Simulation summary

S migration along the hcp Ru (11-24)[1-100] symmetric tilt GB by RPBE (remark: the same calculation in r2SCAN missed its lab check) => sum of migration energy along [1-100] and any defect formation energy 1.89 eV, sum of migration energy along [22-4-3] and any defect formation energy 1.83 eV
hexagonal Co (space group P63/mmc), unsupported (0001) film with a thickness of 1.19 nm, made, 6 atomic layers thick, top surface covered by an ordered fluorine overlayer at 9.6 atoms nm⁻² by PBEsol => perpendicular offset Δz of F above the highest-lying atom of the film 1.36 angstrom, d_min(F_ads–Co) 1.97 angstrom
amorphous indium-gallium oxide (3:1 In:Ga), O atom (neighbours Ga at 1.86 Å (which has 5 O), In at 2.15 Å (6 O), In at 2.15 Å (6 O), In at 2.27 Å (6 O)), defect-free, melt-quenched sample 6, broadened by 1 eV, energy scale aligned to the experimental peak of ZnO by LAK with a full core hole on r2SCAN geometries (remark: such values missed their lab check; a learned potential made the glass) => leading-edge position of the O K-edge XAS at σ_abs = 0.25 Mb 532.17 eV, E_centroid (O K-edge XAS, 528–548 eV) 538.88 eV, O K-edge XANES peak energy (peak 1 of 3) 534.2 eV, O K-edge absorption peak energy (2nd of 3 peaks) 540.5 eV, O K-edge absorption peak energy (3rd of 3 peaks) 542.5 eV
the reaction SiOC(CH3)(CHC(CH3)(O))* → acac* + Si* on Pt(111), acac: acetylacetonate by r2SCAN+rVV10//rev-vdW-DF2 (remark: the same calculation in rev-vdW-DF2 missed its lab check) => energy barrier for the surface reaction from the adsorbed initial state 1.18 eV
reaction chd* → cyclo[CH2CHCHCHCHCH]* + H* on Mo(110) precovered with 1.1 PhMe per nm², 1.75 nm² cell, chd: 1,3-cyclohexadiene by RPBE//rev-vdW-DF2 (remark: any barrier to entering the layer is left out) => energy of the activated complex relative to the reactant in the gas phase -0.60 eV
TiN (space group Fm-3m), periodically ordered alloy containing 1 Cr_Ti per 8 Ti lattice sites, neutral Ti7CrN8 cell of symmetry Fm-3m, in tension along [100], other stresses relaxed by r2SCAN (remark: the magnetic moment jumps along the path) => lateral strain ε_lat normal to the plane containing the load axis and [010] at 1% longitudinal tensile strain -0.2 %, lateral strain ε_lat normal to the plane containing the load axis and [010] at 2.5% longitudinal tensile strain -0.4 %, lateral strain ε_lat normal to the plane containing the load axis and [010] at 5% longitudinal tensile strain -0.8 %, lateral strain ε_lat normal to the plane containing the load axis and [010] at 6.2% longitudinal tensile strain -1.0 %, lateral strain ε_lat normal to the plane containing the load axis and [010] at 7% longitudinal tensile strain -1.1 %
C_i at the asymmetric Σ27 GB of fcc Ir, (1 -4 1)/(-11 -4 5), θ = 35.4°, site at rank 47 of 148 in descending stability according to a machine-learned interatomic potential, solute atoms per area 1.06 nm⁻² by PBEsol + Landauer transport (remark: the same calculation in r2SCAN missed its lab check on pure metals' clean boundaries) => ΔRA relative to the clean boundary 0.057 fΩ m², areal resistance 0.668 fΩ m², electron reflection coefficient R (mean), (1 -4 1) side incidence 58.1 %, electron reflection coefficient R (mean), (-11 -4 5) side incidence 57.4 %, area-normalised Landauer conductance, G/A 0.8657 ×10¹⁵ S/m²
aqueous Si-O bond cleavage of Si(OH)3-OAl(OH)3⁻ (Al silicate cluster model) by H3PO4, extra explicit waters: 3, etchant: 1 M, mechanism: associative, path: alternative to the lowest found by ωB97M-V/C-PCM//B3LYP-D4 (remark: this method missed its lab check; the metal has fewer neighbors than in many solids, so may react far more easily than its film; the metal may hold too few waters; forms with a further bridge, which can be much lower, were left out) => Gibbs free energy of activation ΔG‡ at 25 °C for the greatest climb from the reactants or any previously reached minimum 80.2 kJ/mol
monoclinic ZrO2, Ge_Zr-Mg_Zr pair, charge -2, atom: Ge with 6 O at 1.83 to 2.18 Å, part of the defect by HSE06 ΔSCF on r2SCAN geometries (remark: such values missed their lab check) => Ge 2p core-level shift with respect to Ge_Zr in the 0 charge state -0.42 eV
Os (space group P63/mmc), free-standing 0.65 nm thick (0001) film, 3 atomic layers, with 7.7 O atoms/nm² adsorbed in an ordered layer on the top face, 300 K, current along [1-100] by PBEsol + non-self-consistent spin-orbit coupling on rescaled r2SCAN geometries (remark: not checked against measurements) => ballistic conductance per unit width 8.85 G₀/nm, conductance per unit cross-section in the ballistic limit 1.06 ×10¹⁵ S/m², ballistic conductance per unit area relative to bulk 0.972, electrical conductivity normalized to the bulk value for the same constant relaxation time 0.670, fraction of the adsorbate-free film's ballistic conductance along the same lattice direction 0.730
c-BN, Re_B center by HSE06 (remark: this charge state isn't settled) => d_min(Re–N), q = +2 1.82 angstrom, displacement of Re from the lattice site in charge state +2 0.03 angstrom, d_min(Re–N), q = +1 1.84 angstrom, displacement of Re from the lattice site in charge state +1 0.02 angstrom, d_min(Re–N), q = 0 1.87 angstrom, displacement of Re from the lattice site in charge state 0 0.01 angstrom
adsorbate-free Ag(111) surface, ordered monolayer of the phosphonic acid C11H25O3P (R-PO(OH)2 → RPO3H* + ½ H2, R = undecyl) by r2SCAN+rVV10 on rev-vdW-DF2 geometries (remark: this kind of calculation missed its lab check) => coverage Γ of lowest E per molecule (tested at 3.47, 3.97 and 4.63) 3.97 molecules/nm²
triclinic ordered GeSe0.75S0.25 (space group P-1), Li_Ge center, chemically ordered alloy, 2i position bonded to 1 sulfur and 2 selenium atoms at 2.53 Å on average, referenced to the pure elemental phases by rev-vdW-DF2 with HSE06 band edges (remark: not checked against measurements) => defect formation energy E^f for a mid-gap Fermi level -1.42 eV, favored charge state for the Fermi level at the gap center -1 e
cubic SrTiO3 (Pm-3m) containing 2.1×10²¹ cm⁻³ substitutional F on O sites (4.17% site fraction), periodic charge-neutral doping, pristine r2SCAN lattice constants, SOC not included by r2SCAN (remark: not checked against measurements; forms that distort the whole host were lower) => Fermi level position above the CBM 0.208 eV
orthorhombic Si2CN4 (space group Aea2), K_i center by HSE06 => d_min(K–C), q = +1 2.64 angstrom
amorphous In-Ga-Zn oxide (In:Ga:Zn = 5:1:6), O atom (bonded to 4 Zn; 3.80 Å from the defect) at an O vacancy (charge +2; the missing O was bonded to 1 In, 1 Ga and 2 Zn; nearest metals Zn at 1.9 Å, Zn at 2.2 Å, Ga at 2.4 Å, In at 2.6 Å and Zn at 3.1 Å) by r2SCAN (remark: such values missed their lab check; a learned potential made the glass) => oxygen-17 quadrupolar coupling C_Q 1.54 MHz, quadrupolar asymmetry 0.89
tetragonal HfSiO4 (space group I41/amd), La_Hf-P_Si pair, charge -1, spin 1/2, about C1 symmetry, nucleus: Hf with 8 O at 2.11 to 2.27 Å, 3.68 Å from the atom with the most spin by HSE06 (remark: this charge is never the stable one; the isotropic part lacks core polarization) => ¹⁷⁷Hf HFC principal value Aii (lowest in magnitude) 6.09 MHz, ¹⁷⁷Hf HFC principal value Aii (second largest in magnitude) 6.27 MHz, ¹⁷⁷Hf principal hyperfine coupling constant (largest in magnitude) 7.74 MHz
clean α-Al2O3(0001), F atom (bonded to S; F-S 1.60 Å) of intact adsorbed SF4, θ = 0.73 nm⁻² by PBEsol ΔSCF on r2SCAN+rVV10 geometries (remark: its lab check passed, but had no case like this; partly dissociated, with a bond stretched by over 18%; at best metastable, as a reacted form is lower; less sure, as electrons probably drifted into a level that the hole pulls down) => F 1s binding energy (referenced to the vacuum level of the adsorbate-free surface, calibrated to one measured line) 692.51 eV
Ge(111) with a monolayer of H (one on each outermost Ge atom), etch step (*Ge)SiF3 → *GeF + SiF2(g) (SiF2 leaving), 1.25 nm² supercell by transition-state theory on HSE06-D3(BJ)//r2SCAN+rVV10 with a ωB97M-V cluster correction (remark: r2SCAN+rVV10 missed its lab check on barriers; the products lie above the transition state; the saddle may be that of another motion) => log10 rate constant for passage through the transition state (s⁻¹, T = 25 °C) -28.6, log10 rate constant for passage through the transition state (s⁻¹, T = 250 °C) -10.1, log10 rate constant for passage through the transition state (s⁻¹, T = 600 °C) -0.3
Si3N4 (amorphous, surface NH2: 4.3 nm⁻², surface NH: 4.3 nm⁻²), etch step (*N)2(*NH)SiF + HF(g) → (*N)(*NH)SiF2 + *NH (HF breaking the Si-N back bond (to *N)), attack on the 1.78 Å bond of the Si with pre-reaction bonds to F (1.61 Å) and N (1.70, 1.78, 1.82 Å), in a cell of 1.16 nm² by transition-state theory on r2SCAN+rVV10 (remark: this method missed its lab check on barriers; a higher saddle may lie on the way; its edge-sharing tetrahedra may be unusually reactive; one patch of a glass that a learned potential made; one site of one small amorphous model; the surface is metastable, as it has a lower form) => log base 10 of the number of barrier crossings per second per open site from the gas at 250 °C and 1 Torr -4.3, log base 10 of the number of barrier crossings per second per open site from the gas at 600 °C and 1 Torr -1.7
amorphous phase of In-Ga-Zn-O with 3:1:1 cation stoichiometry, O atom (bonded to 1 In and 2 Zn; 3.04 Å from the defect) at interstitial H (charge +1; as a hydroxyl; nearest metals In at 2.6 Å, In at 2.6 Å, In at 2.6 Å, Ga at 2.7 Å and In at 2.8 Å) by r2SCAN (remark: not checked against measurements; a learned potential made the glass; includes a lasting rearrangement of the glass; without the cell's charged background, about 0.2 eV higher per unit of positive charge; with the core hole its sign may differ) => O 1s BE shift (initial state only) vs. mean O BE of the defect-free film -0.63 eV, O 1s BE shift (initial state only, same atom, defective minus pristine) -0.02 eV
bulk solid Y2O3 (space group Ia-3), etch reaction 1/2 Y2O3(s) + 3 CF3COOH(g) → Y(CF3COO)3(g) + 1.5 H2O(g) by HSE06-D3(BJ)//r2SCAN+rVV10 (remark: only r2SCAN+rVV10 has a lab check's verdict) => ΔE_rxn per atom removed (overall reaction) 0.60 eV
zb-ZnO:Mn with Mn on 25% of cation sites, cell and ions relaxed to zero stress, single Zn36Mn12O48 SQS cell by LDA (remark: not checked against measurements; an electronic state is unsure; a structure has almost no gap, so the k-mesh may be too coarse) => energy relative to the wurtzite phase 8.3 meV per formula unit
the reaction CH2CHNCH2* → CH2NCHCH* + H* on Al-terminated Ni2Al3(10-11) by optB88-vdW//rev-vdW-DF2 (remark: not checked against measurements) => ΔE of reaction with adsorbates at infinite separation 0.18 eV